{"compound": "bare (0001) surface of α-Al2O3", "system": "surface Al atom (bonded to 6 O; 0.7 Å below the adsorbate-free surface's top heavy atom) beside reacted SiMeCl3 (split into CH3Cl2Si (on Al and O) and Cl (on Al)), θ = 0.73 nm⁻²", "method": "r²SCAN ΔSCF on r²SCAN+rVV10 geometries", "remark": "its lab check passed, but had no case like this; its calibration, in a metal, may not carry over; other products may be lower", "core-level Al 2p3/2 binding energy (from the vacuum level of the adsorbate-free surface, calibrated to one measured line) [eV]": 78.83}